Simulation summary

| Compound | Symmetry | Functional | Result |
|---|---|---|---|
| CrPd7Cu4 | C2/m | DFT-r2SCAN | resistivity times mean free path along worst axis 28.1 ×10⁻¹⁶ Ω m² |
| MoP2O7 | #14 | DFT-HSE06 | theoretical band gap 2.0 eV |